orthorhombic Ni$_4$Zr$_3$Ge$_4$ in Immm, no. 71 was studied in r²SCAN, where its average volume per atom equals 15.0 Å³/atom.
Within r2SCAN+D4, the (001) surface plane of monoclinic LaCa$_2$SbO$_6$ in P2$_1$/c, no. 14 (8.2 Å film) (remark: doubtful: the cells may differ in a second way, such as a distortion that only some of them made, so their differences needn't come from the stated change) is found to have an EA of 1.15 eV.
Within r2SCAN+D3(BJ), a sheet of Hf2VSe3Te3 in Cm (1 layer) is found to have a DOS within ~0.2 eV of E$_F$ of 0.284 states/eV per atom, a spin polarisation of the electronic states near the Fermi level of 54.40 % and a maximum local spin moment of 1.704 Bohr magnetons.
A manganese atom occupying a cadmium lattice site (site 1 of 2) in orthorhombic ordered Mg$_{0.25}$Cd$_{0.75}$Te in Pmm2, no. 25 (1 in 12) was studied in HSE06, where its theoretical max. energy gap near E$_F$ equals 1.938 eV, its theoretical energy gap between occupied and unoccupied states equals 1.938 eV, its net magnetic moment of the simulation cell (spin only) equals 5 Bohr magnetons and its maximum local spin moment equals 4.487 Bohr magnetons.
CuSnSbSe3 in P21/m was studied in PBEsol, where its lowest q = 0 optical phonon frequency ν$_{opt}$ (minus sign if imaginary) equals 16.37 1/cm.
A neutral missing fluorine atom in trigonal Cs$_3$H$_2$F in P-3m1, no. 164 (24-atom cell) was studied in r²SCAN, where its net magnetic moment of the simulation cell (spin only) equals 1 Bohr magnetons and its maximum local spin moment equals 0.024 Bohr magnetons.
Within MS-B86bl, a cadmium atom occupying a magnesium lattice site (site 1 of 2) in tetragonal NiSc$_5$Mg$_4$ in P4/mmm, no. 123 (25% Cd) is found to have a DOS within ~0.4 eV of E$_F$ of 0.875 states/eV per atom.
Within HISS, a (10-11) surface slab of RhRu (about 9 Å thick ({20-21} on the underlying hexagonal axes)) is found to have a vacuum work function of 4.60 eV.
A neutral missing platinum atom in rhombohedral AuPtRh$_2$Mg$_4$ in R-3m, no. 166 (32-atom cell, from the pure elements) was studied in PBEsol, where its ΔE$_f$ equals 2.06 eV.
Within HSE06, the (11-20) surface plane of trigonal RhNaS$_2$ in P-3m1, no. 164 (7.2 Å film) is found to have a theoretical band gap E$_g$ of 1.37 eV.
rhombohedral Al$_3$NiCo$_4$ in R3m, no. 160 was studied in PBEsol, where its net magnetic moment μ equals 0.58 μB/atom.
Within HSE06, the (100) surface plane of tetragonal ordered Cd$_{0.8}$Zn$_{0.2}$Se$_{0.2}$Te$_{0.8}$ in I-4m2, no. 119 (9.0 Å film) is found to have an EA of 3.67 eV.